Simulation summary

r2SCAN run on amorphous In-Ga oxide (In:Ga = 2:1), O atom (bonded to 4 In; 3.50 Å from the defect) at an O vacancy holding one H (charge -1; as H on metal; the missing O was bonded to 2 In and 1 Ga; nearest metals In at 1.8 Å, In at 2.2 Å, Ga at 2.9 Å, Ga at 3.2 Å and Ga at 3.2 Å) (remark: not checked against measurements; a learned potential made the glass; it may ionize in a larger cell; metals trap two of the electrons, and in HSE06 such forms are almost never as stable as charge +1; without the cell's charged background, about 0.2 eV higher per unit of positive charge; with the core hole its sign may differ) finished: initial-state O 1s binding-energy shift (relative to its element's mean in the defect-free film) = 0.10 eV, initial-state O 1s binding-energy shift (relative to the same atom without the defect) = 0.05 eV